Computed values

Measurements on LiTaO3 (hexagonal, R3c) find a formation enthalpy of -1419.2 kJ/mol (298 K).
Task: estimate the LDA result for orthorhombic lithium metatantalate in Cmcm, no. 63 (remark: doubtful: it includes the strain energy of another functional's geometry).
Answer: heat of formation -2.9 eV/atom

Q: What does SevenNet-0 (machine-learned potential) give for monoclinic Ga₂Al₂SiO₈ in C2/m, no. 12?
A: The heat of formation is -2.5 eV/atom.